DFT results

[r²SCAN] rhombohedral TaSm6O12 (R-3): E_f = -3.46 eV per atom
[GGA-PBEsol] monoclinic AlScLu2O6 (C2/m), uniaxial strain ε = -1.5% along [010] (remark: without LO-TO splitting): highest-frequency Γ mode without LO–TO splitting = 737 cm⁻¹
[MACE-MPA-0 (machine-learned potential)] tetragonal CoZnC4N4Se4 (I-4): E_f = 0.18 eV per atom
[r²SCAN] monoclinic Co6FeHf2 (C2/m), +1% isotropic strain within the (010) plane: magnetization M = 1.17 μB/atom